Computed values

Compound, Method, Static dielectric constant, experiment
γ-AgI, PBE+D3, 7.0, static permittivity 10 (sphalerite)
ferroelectric LiNbO3, HSEsol, 35.2, "static permittivity 28 (single crystal, 298 K, component along modulating field)"